{"formula": "rhombohedral Ge₂Bi₂Te₅", "sg": "R3m", "xc": "rVV10", "lowest Γ-point phonon frequency excluding acoustic modes (imaginary reported as negative) [cm^-1]": 22.76}
{"formula": "orthorhombic In₄GaBP₆", "sg": "C222", "xc": "HSE06", "remark": "doubtful: it includes the strain energy of another functional's geometry", "ΔEf [eV/atom]": -0.22}
{"formula": "orthorhombic Ca₃In₂Ge", "sg": "Cmmm", "xc": "HSE06", "K0 [GPa]": 32}
{"formula": "rhombohedral Zr₃CN", "sg": "R32", "xc": "PBEsol", "c33 [GPa]": 351.7, "c44 [GPa]": 106.4, "νH": 0.285, "polycrystalline longitudinal elastic wave velocity vl [km/s]": 6.949, "transverse elastic wave velocity in the polycrystal [km/s]": 3.811, "Debye temperature from elastic wave velocities [K]": 518.0}
{"formula": "orthorhombic TiSi₃O₈", "sg": "Pmmm", "xc": "PBEsol", "volume [Å^3/atom]": 8.5}
{"formula": "cubic tungsten dinitride", "sg": "Fd-3m", "case": "+2.4% biaxial strain in the (001) plane", "xc": "GLLB-SC", "theoretical band gap Eg [eV]": 1.48}
{"formula": "KRhTe2", "sg": "P-3m1", "xc": "r2SCAN", "ΔEf [eV/atom]": -0.75}
{"formula": "monoclinic Cs₄AuI₂Cl", "sg": "P2/m", "xc": "HSE06", "theoretical band gap Eg [eV]": 4.04}
{"formula": "orthorhombic Ta₂Pd", "sg": "Fmmm", "xc": "MS-PBEl", "ΔEf [eV/atom]": -0.26}
{"formula": "orthorhombic ZnZr₃", "sg": "Pmm2", "xc": "MS1", "ΔEf [eV/atom]": -0.03}
{"formula": "tetragonal Nb₂PtNi", "sg": "I4/mmm", "xc": "PBEsol", "theoretical band gap Eg [eV]": 0.00}
{"formula": "tetragonal Ca₂SeF₂", "sg": "I4/mmm", "xc": "r2SCAN", "remark": "without LO-TO splitting", "highest phonon wavenumber at q = 0 (without LO–TO splitting) [cm^-1]": 368}
{"formula": "rhombohedral LaGaIn₂O₆", "sg": "R-3", "xc": "SevenNet-l3i5 (machine-learned potential)", "Voigt–Reuss–Hill shear modulus [GPa]": 51.04, "aggregate Young's modulus Y (VRH) [GPa]": 133.7, "c11 [GPa]": 218.9, "c12 [GPa]": 95.88, "c13 [GPa]": 61.72, "c33 [GPa]": 186.9}
{"formula": "orthorhombic Ni₅Sn", "sg": "Cmmm", "xc": "PBEsol", "net magnetization [μ_B/atom]": 0.12}
{"formula": "tetragonal Rh₂ZnIn", "sg": "P4/mmm", "xc": "vdW-DF2", "lowest Γ-point phonon frequency excluding acoustic modes (imaginary reported as negative) [cm^-1]": 94.12}
{"formula": "rhombohedral ordered CdS₀.₄Te₀.₆", "sg": "R3m", "xc": "PBEsol", "volume [Å^3/atom]": 30.2}